Computed values

baddeleyite-type hafnium oxide, Cu interstitial adjacent to Ca at the Hf position (Cu_i–Ca_Hf), charge -3, atom: Ca with 7 O at 2.27 to 2.38 Å and 1 Cu at 2.58 Å, part of the defect by PBEsol ΔSCF on r2SCAN geometries (remark: such values missed their lab check, which had only other elements) -> Ca 2p core-level shift with respect to Ca_Hf in the -2 charge state -0.27 eV
monoclinic gallium oxide, Ga interstitial adjacent to Ca at the Ga position (Ga_i–Ca_Ga), charge +2, on the Ga site with 4 O at 1.84 to 1.87 Å and the Ga site with 6 O at 1.94 to 2.07 Å, atom: Ca with 7 O at 2.05 to 2.59 Å, part of the defect by PBEsol ΔSCF on r2SCAN geometries (remark: such values missed their lab check, which had only other elements) -> Ca 2p core-level shift with respect to Ca_Ga in the -1 charge state 1.47 eV
α-Al2O3 (space group R-3c), Ca on Al's site next to Hf on Al's site, charge 0, atom: Ca with 6 O at 2.06 to 2.36 Å, part of the defect by PBEsol ΔSCF on r2SCAN geometries (remark: such values missed their lab check, which had only other elements) -> Ca 2p core-level shift with respect to Ca_Al in the -1 charge state 0.58 eV
rhombohedral lanthanum aluminate, O-site vacancy adjacent to Ca at the La position (V_O–Ca_La), charge +1, atom: Ca with 11 O at 2.44 to 2.87 Å and 2 Al at 3.12 to 3.13 Å, part of the defect by r2SCAN ΔSCF (remark: such values missed their lab check, which had only other elements) -> Ca 2p core-level shift with respect to Ca_La in the -1 charge state 0.21 eV, initial-state component of the Ca 2p XPS chemical shift, referenced to calcium substituting for lanthanum in the -1 charge state 0.20 eV, final-state relaxation contribution to the Ca 2p BE shift (reference: Ca on the La sublattice at charge -1) 0.01 eV